Calculated properties

compound; space group; system; method; remark; highest zone-center phonon [cm⁻¹]
Nb9Cu; Cmmm, no. 65; -; PET-OMat-S (machine-learned potential); without LO-TO splitting; 220
Ba2SbAsO6; Cm, no. 8; -; SevenNet-l3i5+D3(BJ) (machine-learned potential); without LO-TO splitting; 691
W2Co3Cu; R-3m, no. 166; -; HSE06 hybrid DFT; without LO-TO splitting; 414
Pt3Cu2; R-3m; -; PET-OMAD-S (machine-learned potential); without LO-TO splitting; 237
Zr2CrHf2Mn; Cmcm, no. 63; -; PET-OMat-S (machine-learned potential); without LO-TO splitting; 257
Na3CrI6; P-31c, no. 163; -; PET-OMat-S (machine-learned potential); without LO-TO splitting; 215
PuSi; Pm-3m, no. 221; -; DFT-LDA; without LO-TO splitting; 231
Al3N2As; I-4m2, no. 119; (001) plane strained biaxially by +1.5%; r2SCAN meta-GGA; without LO-TO splitting; 631
MgRuGa; Cmcm, no. 63; -; PET-OMat-S (machine-learned potential); without LO-TO splitting; 342
BaScIrO6; P312; -; MACE-MPA-0 (machine-learned potential); without LO-TO splitting; 669
Ti2CrN; P63/mmc, no. 194; -; PET-OMat-S (machine-learned potential); without LO-TO splitting; 547
BaAgSn6; P4/mmm, no. 123; -; PET-OMAD-S (machine-learned potential); without LO-TO splitting; 138